According to r2SCAN+rVV10, the reaction O-H* + HfCl4 → O-HfCl3* + HCl at a full inhibitor layer of methanesulfonic acid (bound by MeSO3H + OH* → CH3SO3* + H2O; 4.2 per nm²), less one molecule per cell, on amorphous HfO2 with 6.7 OH per nm² (1.19 nm² cell) (remark: one patch of a glass that a learned potential made; the reference layer relaxed to a lower form) has a Bader atomic charge of the Hf atom taking part in the reaction, at the transition state of 2.54 e and a Bader atomic charge of the Cl atom taking part in the reaction, at the transition state of -0.39 e.

At the r2SCAN+rVV10 level, the reaction O-HfBr3* + H → O-HfBr2* + HBr (ligand's removal by a hydrogen atom; following O-H* + HfBr4 → O-HfBr3* + HBr; the grafted Hf is bonded to one O and one OH of the surface) on α-cristobalite SiO2(101) surface with a single-silanol density of 4.9 nm⁻² (A = 1.63 nm² per surface cell) shows a Bader atomic charge Q(Hf) of the reacting atom in the transition-state structure of 2.13 e, a Bader atomic charge Q(Br) of the reacting atom in the transition-state structure of -0.28 e and a Bader atomic charge Q(H) of the reacting atom in the transition-state structure of 0.09 e.

According to r2SCAN+rVV10, the reaction HfCl4 → HfCl3* + Cl* at a full inhibitor layer of ethanol (bound by EtOH → C2H5O* + ½ H2; 5.7 per nm²), less one molecule per cell, on clean Ru(0001) surface (A = 1.57 nm² per cell) (remark: an unconfirmed saddle; the inhibitors move aside, over an unknown barrier) has a Bader atomic charge of the Hf atom taking part in the reaction, at the transition state of 2.35 e and a Bader atomic charge of the Cl atom taking part in the reaction, at the transition state of -0.57 e.